Computed values

Co1 Cu1 Ni1 Ti1 in Pmmm
functional: DFT (r2SCAN)
shear modulus: 98.6 GPa
Young's modulus: 255 GPa
Poisson ratio: 0.29
density: 8.21 g/cm³
hydrostatic bulk modulus: 204 GPa
universal anisotropy index: 0.69

Ba1 Co1 Er2 O5 in Immm
functional: r2SCAN+U
shear modulus: 74.6 GPa
Young's modulus: 192 GPa
Poisson ratio: 0.29
density: 8.35 g/cm³
hydrostatic bulk modulus: 149 GPa
universal anisotropy index: 0.77

La1 O6 Ru1 Sc1 in P312
functional: DFT (r2SCAN)
shear modulus: 47.0 GPa
Young's modulus: 126 GPa
Poisson ratio: 0.34
density: 5.12 g/cm³
hydrostatic bulk modulus: 130 GPa
universal anisotropy index: 0.76

Ca1 F11 Pd2 in I4/mcm
functional: DFT (r2SCAN)
shear modulus: 26.2 GPa
Young's modulus: 68.4 GPa
Poisson ratio: 0.31
density: 3.91 g/cm³
hydrostatic bulk modulus: 58.1 GPa
universal anisotropy index: 0.35